Calculated properties

Task: estimate the PET-MAD-S 1.6 (machine-learned potential) result for the (100) surface of Ti2SeS (space group Imm2) (6.6 Å film).
Answer: surface energy γ 1.44 J/m^2

Task: estimate the SevenNet-0 (machine-learned potential) result for the (10-10) surface of η-MgZn2 (space group P63/mmc) (8.9 Å film).
Answer: surface energy γ 0.66 J/m^2

Q: What does GGA-PBEsol give for the (001) β-MoGe2 surface (space group No. 139) (12.3 Å slab)?
A: The surface energy γ is 1.75 J/m^2.

Task: estimate the GGA-PBEsol result for the (11-20) Al2CTe surface (space group No. 160) (9.1 Å slab).
Answer: surface energy γ 0.54 J/m^2

Task: estimate the GGA-PBEsol result for the (010) surface of LiBO2 (space group P21/c) (4.4 Å film) (remark: doubtful: the cell's symmetry or starting geometry may have kept it from a lower structure).
Answer: surface energy γ 1.14 J/m^2

Q: What does GGA-PBE give for the (111) L12 Fe3Pt surface (6.5 Å slab)?
A: The surface energy γ is 1.91 J/m^2.

Q: What does r²SCAN give for the (11-20) MgMnMo2N4 surface (space group No. 164) (4.3 Å slab) (remark: doubtful: it includes the strain energy of another functional's geometry)?
A: The surface energy γ is 2.93 J/m^2.

Q: What does MACE-MPA-0 (machine-learned potential) give for the (110) Hf2CN surface (space group No. 123) (9.1 Å slab)?
A: The surface energy γ is 1.77 J/m^2.

Task: estimate the PET-OMAD-S (machine-learned potential) result for the (11-20) wurtzite MgTe surface (4.6 Å slab).
Answer: surface energy γ 0.30 J/m^2

Q: What does GGA-PBEsol give for the (110) SiO2 surface (space group No. 20) (4.3 Å slab)?
A: The surface energy γ is 0.55 J/m^2.
When SiO2 (amorphous) is measured, the mean surface energy is 0.259 J/m² (296 K, surface in air, HF solution calorimetry).

Task: estimate the GGA-PBE result for the (110) chalcopyrite CuInSe2 surface (space group No. 122) (4.1 Å slab).
Answer: surface energy γ 0.26 J/m^2

Task: estimate the GGA-PBE result for the (100) surface of In2GaSb3 (space group I-4m2) (6.9 Å film).
Answer: surface energy γ 0.40 J/m^2

Task: estimate the GGA-PBEsol result for the (11-20) PbCdTe2 surface (space group No. 166) (4.4 Å slab).
Answer: surface energy γ 0.20 J/m^2

Q: What does r²SCAN give for the (11-20) TaSiC2 surface (space group No. 160) (9.6 Å slab) (remark: doubtful: it includes the strain energy of another functional's geometry)?
A: The surface energy γ is 1.93 J/m^2.

Task: estimate the MACE-MPA-0 (machine-learned potential) result for the (100) Cd2ZnSSe2 surface (space group No. 119) (8.4 Å slab).
Answer: surface energy γ 0.29 J/m^2

Q: What does r²SCAN give for the (100) surface of LaNiBP (space group P4/nmm) (6.0 Å film)?
A: The surface energy γ is 1.28 J/m^2.

Task: estimate the GGA-PBEsol result for the (110) ScAg2Al surface (space group No. 225) (6.9 Å slab).
Answer: surface energy γ 1.34 J/m^2

Q: What does r²SCAN give for the (110) tetragonal zircon BiVO4 surface (7.7 Å slab)?
A: The surface energy γ is 0.63 J/m^2.

Task: estimate the LDA result for the (11-20) CdSnAs2 surface (space group No. 166) (4.0 Å slab).
Answer: surface energy γ 0.49 J/m^2

Q: What does r2SCAN+rVV10 give for the (010) Pt3NiSi4 surface (space group No. 11) (8.8 Å slab) (remark: doubtful: it includes the strain energy of another functional's geometry)?
A: The surface energy γ is 1.92 J/m^2.

Task: estimate the GGA-PBE result for the (11-20) surface of hcp Ag (space group P63/mmc) (5.7 Å film) (remark: doubtful: it includes the strain energy of another functional's geometry).
Answer: surface energy γ 0.90 J/m^2
Measurements on Ag (Fm-3m) find a mean surface energy of 1.14 J/m².

Task: estimate the r2SCAN+D3(BJ) result for the (111) fluorite-type LuH2 surface (14.5 Å slab) (remark: doubtful: it includes the strain energy of another functional's geometry).
Answer: surface energy γ 1.14 J/m^2

Task: estimate the GGA-PBEsol result for the (101) surface of BaMn2P2 (space group I4/mmm) (10.8 Å film).
Answer: surface energy γ 1.36 J/m^2

Q: What does r2SCAN+SOC give for the (10-10) Hf2ZrC3 surface (space group No. 164) (11.3 Å slab) (remark: doubtful: it includes the strain energy of another functional's geometry)?
A: The surface energy γ is 4.22 J/m^2.